DFT results

crystal; symmetry; functional; result; experimental value
Ga3AlIn2Te5Se; Cm; HSE06+D3; "density 5.187 g cm⁻³; mean nearest-neighbor separation 2.607 angstrom; unit-cell edge length a 17.83 angstrom; b lattice parameter 4.107 angstrom; c lattice constant 10.68 angstrom; lattice angle β of the conventional cell 104.4 °"; -
As3Se2SCl3; R3; rVV10; "density 3.982 g cm⁻³; mean nearest-neighbor separation 2.622 angstrom; unit-cell edge length a 6.489 angstrom; c lattice constant 17.88 angstrom; average nearest-neighbor distance around Se (CN = 3) 2.636 angstrom; average nearest-neighbor distance around S (CN = 3) 2.508 angstrom"; -
GaAl5Si6P6; Cm; HSE; "density 2.522 g cm⁻³; mean nearest-neighbor separation 2.334 angstrom; unit-cell edge length a 6.674 angstrom; b lattice parameter 11.56 angstrom; c lattice constant 9.797 angstrom; lattice angle β of the conventional cell 103.1 °"; -
Al5YN6; P2/m; GGA-PBEsol; "density 4.548 g cm⁻³; mean nearest-neighbor separation 2.037 angstrom; unit-cell edge length a 5.167 angstrom; b lattice parameter 2.980 angstrom; c lattice constant 7.300 angstrom; lattice angle β of the conventional cell 90.15 °"; -
YCu2O4; I41/a; r²SCAN; "density 6.113 g cm⁻³; mean nearest-neighbor separation 1.949 angstrom; unit-cell edge length a 5.638 angstrom; c lattice constant 9.571 angstrom; average nearest-neighbor distance around Y (CN = 8) 2.375 angstrom"; -
Co2Fe3CrY2C2; Fmmm; GGA-PBEsol; "density 7.565 g cm⁻³; mean nearest-neighbor separation 2.103 angstrom; unit-cell edge length a 7.771 angstrom; b lattice parameter 7.782 angstrom; c lattice constant 7.830 angstrom; average nearest-neighbor distance around Fe (CN = 2) 1.935 angstrom"; -
Lu6Al2N; Fm-3m; r²SCAN; "density 9.314 g cm⁻³; mean nearest-neighbor separation 2.510 angstrom; unit-cell edge length a 9.272 angstrom; average Lu nearest-neighbor distance 2.290 angstrom"; -
sulvanite VCu3S4; P-43m; r²SCAN; "density 3.954 g cm⁻³; mean nearest-neighbor separation 2.236 angstrom; unit-cell edge length a 5.376 angstrom; average nearest-neighbor distance around S (CN = 4) 2.268 angstrom"; density = 3.86 g/cm³ (sulvanite), a = 5.37 Å (cubic, primitive cell)
Mo3KTe3; P63/m; r²SCAN; "density 6.149 g cm⁻³; mean nearest-neighbor separation 2.865 angstrom; c lattice constant 4.601 angstrom; average nearest-neighbor distance around K (CN = 12) 3.839 angstrom"; a = 9.6, c = 4.6 Å
Ag2Rh2CaSr3N2; Fmmm; r²SCAN; "density 5.825 g cm⁻³; mean nearest-neighbor separation 2.472 angstrom; unit-cell edge length a 7.590 angstrom; b lattice parameter 10.53 angstrom; c lattice constant 10.74 angstrom; average nearest-neighbor distance around Ca (CN = 2) 2.566 angstrom"; -
CoRhNi4Si6; I4/mmm; r²SCAN; "density 6.978 g cm⁻³; mean nearest-neighbor separation 2.427 angstrom; unit-cell edge length a 4.024 angstrom; c lattice constant 16.61 angstrom; average nearest-neighbor distance around Co (CN = 8) 2.470 angstrom; average nearest-neighbor distance around Rh (CN = 8) 2.470 angstrom"; -
Zr2Lu2O7 pyrochlore; -; r²SCAN; "density 7.583 g cm⁻³; mean nearest-neighbor separation 2.126 angstrom; unit-cell edge length a 10.41 angstrom; average nearest-neighbor distance around Zr (CN = 6) 2.078 angstrom"; -
V6B3C; C2/m; r²SCAN; "density 5.662 g cm⁻³; mean nearest-neighbor separation 2.037 angstrom; unit-cell edge length a 9.409 angstrom; b lattice parameter 2.955 angstrom; c lattice constant 7.387 angstrom; lattice angle β of the conventional cell 90.24 °"; -
CoFe2Si; I4/mmm; GGA-PBEsol; "density 7.868 g cm⁻³; mean nearest-neighbor separation 2.388 angstrom; average nearest-neighbor distance around Fe (CN = 8) 2.388 angstrom; average nearest-neighbor distance around Co (CN = 8) 2.388 angstrom"; -
Au2AsPO8; C2; r²SCAN; "density 5.919 g cm⁻³; mean nearest-neighbor separation 1.685 angstrom; unit-cell edge length a 7.893 angstrom; b lattice parameter 5.728 angstrom; c lattice constant 7.845 angstrom; lattice angle β of the conventional cell 96.67 °"; -
ZnCd2MgTe2S2; Cmm2; HSE; "density 4.709 g cm⁻³; mean nearest-neighbor separation 2.529 angstrom; unit-cell edge length a 8.546 angstrom; b lattice parameter 8.660 angstrom; c lattice constant 6.041 angstrom; average nearest-neighbor distance around Te (CN = 4) 2.743 angstrom"; -
Sn4Ti2SrBaO12; I4mm; GGA-PBEsol; "density 6.307 g cm⁻³; mean nearest-neighbor separation 2.088 angstrom; unit-cell edge length a 5.630 angstrom; c lattice constant 16.41 angstrom; average nearest-neighbor distance around Ba (CN = 12) 2.826 angstrom; average nearest-neighbor distance around Sr (CN = 12) 2.811 angstrom"; -
Bi5SnIn2Ni4; P-42m; r²SCAN; "density 9.990 g cm⁻³; mean nearest-neighbor separation 2.789 angstrom; unit-cell edge length a 6.449 angstrom; c lattice constant 6.506 angstrom; average nearest-neighbor distance around Sn (CN = 4) 2.765 angstrom; average nearest-neighbor distance around Bi (CN = 4) 2.802 angstrom"; -
Mg4K2Cs2Sb3As; I4mm; HSE; "density 3.617 g cm⁻³; mean nearest-neighbor separation 3.106 angstrom; unit-cell edge length a 6.805 angstrom; c lattice constant 17.48 angstrom; average nearest-neighbor distance around Sb (CN = 4) 2.920 angstrom; average nearest-neighbor distance around As (CN = 4) 2.757 angstrom"; -
WVC2; P4/mmm; r²SCAN; "density 11.00 g cm⁻³; mean nearest-neighbor separation 2.130 angstrom; average nearest-neighbor distance around C (CN = 2) 2.130 angstrom"; -
CdMg2CaTeSe3; Immm; GGA-PBEsol; "density 4.934 g cm⁻³; mean nearest-neighbor separation 2.761 angstrom; unit-cell edge length a 5.722 angstrom; b lattice parameter 5.875 angstrom; c lattice constant 11.33 angstrom; average nearest-neighbor distance around Se (CN = 6) 2.863 angstrom"; -
MnCd6; Cmcm; r²SCAN; "density 8.096 g cm⁻³; mean nearest-neighbor separation 2.855 angstrom; unit-cell edge length a 8.355 angstrom; b lattice parameter 7.302 angstrom; c lattice constant 9.809 angstrom; average nearest-neighbor distance around Cd (CN = 11) 3.113 angstrom"; -
ZrCaAsPO8; Cm; r²SCAN; "density 3.697 g cm⁻³; mean nearest-neighbor separation 1.703 angstrom; unit-cell edge length a 8.281 angstrom; b lattice parameter 5.492 angstrom; c lattice constant 7.214 angstrom; lattice angle β of the conventional cell 90.23 °"; -
Hf2STe3; P-3m1; r2SCAN+D3(BJ); "density 7.347 g cm⁻³; mean nearest-neighbor separation 2.740 angstrom; unit-cell edge length a 7.726 angstrom; c lattice constant 6.749 angstrom; average nearest-neighbor distance around S (CN = 3) 2.565 angstrom"; -